First-principles data

amorphous 58.7SiO2-28.6Al2O3-12.7Y2O3 (mol%) | DFT-r2SCAN (remark: a learned potential made the glass) | formation energy -3.154 eV/atom